Computed values

Cd2Hg2SSe3 (space group Pm, No. 6)
functional: DFT-LDA
remark: doubtful: the gap is so narrow that the bands may be crossed or inverted
calculated smallest direct gap: 0.046 eV

C6H20Cl2N2O10 (space group C2/c, No. 15), at 6 GPa
functional: r2SCAN+D3(BJ)
calculated smallest direct gap: 6.802 eV

N2Pt (space group Pa-3, No. 205), +1.5% uniaxial strain along [001], other dimensions held
functional: HSE06 hybrid DFT
calculated smallest direct gap: 2.697 eV
energy relative to the unstrained cell: 5.237 meV/atom
uniaxial stress, positive in tension: 11.99 GPa

C10H10Au2Cl2N2S2 (space group P-1)
functional: rVV10
calculated smallest direct gap: 1.879 eV

Cu2O2ScSe2Y (space group P4mm, No. 99)
functional: DFT (PBEsol)
calculated smallest direct gap: 1.253 eV

AlScSeTe3Zn (space group P1, No. 1)
functional: HSE06 hybrid DFT
calculated smallest direct gap: 2.043 eV

cubic F3Sc, -3% uniaxial strain along [110], other dimensions held
functional: DFT (PBEsol)
calculated smallest direct gap: 6.819 eV

Cd2Mg2SeTe3 (space group Amm2, No. 38)
functional: r2SCAN+rVV10
calculated smallest direct gap: 1.647 eV

ScBiO4 (space group Cmmm), +0.5% biaxial strain in the (010) plane
functional: MN12-SX
calculated smallest direct gap: 2.071 eV
median energy of the optical transitions: 8.382 eV

Al4GeSnTe2 (space group I-4, No. 82), +2.4% uniaxial strain along [110]
functional: r2SCAN meta-GGA
calculated smallest direct gap: 1.093 eV

Be2S3Te2Zn3 (space group R3m, No. 160), +1.8% shear strain between [0001] and [1-100]
functional: DFT (PBEsol)
calculated smallest direct gap: 0.594 eV

CdHgS2 (space group P21/m)
functional: HSEsol
calculated smallest direct gap: 1.374 eV
hole mass (harmonic mean over directions): 0.353 m_e